Calculations on the gas-phase ion-pair formation e⁻ + IrMeF2 → IrF2⁻ + CH3⁺ + e⁻ with PBE0-D3(BJ)//ωB97X-D3(BJ) (remark: not checked against measurements) yield a thermochemical threshold energy at 0 K of 9.95 eV. Calculations on a Ta atom (in Cl4Ta; bonded to 4 Cl, and to 2 Ru and 2 Al of the surface) of reacted TaCl5 (split into Cl4Ta (on Al and Ru) and Cl (on Al and Ru)) on clean RuAl(110) slab (at a coverage of 1.00/nm²) with r2SCAN+rVV10 (remark: other products may be lower) yield a height above the adsorbate-free surface's top heavy atom of 2.3 Å. Calculations on an O atom (bonded to 2 In and 2 Zn at 1.92 to 2.27 Å) in amorphous multicomponent oxide with In, Ga and Zn cations in a mole ratio of 4:2:3 (no defects, quench #4) with r²SCAN (remark: such values missed their lab check; a learned potential made the glass; the sign means little, as η is near 1) yield a quadrupole coupling C_Q of ¹⁷O of -2.54 MHz and a field-gradient asymmetry η of 0.99. Calculations on the reaction SiN(C(CH3)(NCH3))(CH3)* → Me-amd* + Si* on Ni-terminated δ-Ni2Si(100) (axes b < a < c) (Me-amd: N,N'-dimethylacetamidinate) with RPBE//rev-vdW-DF2 (remark: not checked against measurements; the surface itself rearranges) yield a reaction energy (each species adsorbed separately) of 0.40 eV.